DFT results

TmBi2Se4Br (space group P4/mmm) | MACE-MPA-0 (machine-learned potential) (remark: without LO-TO splitting) | highest optical phonon frequency at Γ: 178 cm-1
CdZn3Se3Te (space group Pmm2, #25), uniaxial [010] strain of +1.2% | r2SCAN-L | computed minimum direct band gap: 1.102 eV
Ta2NbW3 (space group Cmmm) | GGA-PBEsol | formation enthalpy: -0.06 eV atom⁻¹
RbP3 (space group I4/mcm, #140) | r²SCAN | V/N: 34.0 A^3/atom
Li2CdGeSe2Te2 (space group C2, #5) | LDA | V/N: 26.2 A^3/atom
Ag2HgGeS3Te (space group Cm, #8), +3% (001) biaxial strain | r²SCAN | unit-cell parameter a: 8.592 Å | unit cell dimension b: 8.284 Å | cell length c: 7.067 Å | density: 5.817 g/cm^3 | average nearest-neighbor distance ⟨d_NN⟩: 2.411 Å | shortest Hg nearest-neighbour distance: 2.634 Å
LiGaSeS (space group I212121, #24) | B3LYP (remark: doubtful: it includes the strain energy of another functional's geometry) | mixing energy relative to LiGaS2 and LiGaSe2 in the I-42d structure: 6.450 meV atom⁻¹
Cu2Al2SeSTe2 (space group C2, #5), uniaxial [010] strain of +1.5% | optB88-vdW | E(ε) − E(0): 0.755 meV atom⁻¹ | uniaxial tensile stress (negative in compression): 0.677 GPa
HfZrAl (space group Pm) | PET-OMat-S (machine-learned potential) | maximum zone-centre phonon frequency ω_max of the modelled cell: 303.4 cm-1 | mixing energy relative to Zr2Al and Hf2Al in the P-62m structure: 11.34 meV atom⁻¹
Ag2ZnGa (space group I-4m2) | MACE-MPA-0 (machine-learned potential) | B_0: 69 GPa
MoNi5 (space group Cmmm, #65) | r²SCAN | lowest zone-centre optic mode frequency (negative when imaginary): 168.3 cm-1
Zn2Si2PAs3 (space group C2, #5), +3% (001) biaxial strain | GW (G₀W₀@r2SCAN) | computed energy gap: 1.58 eV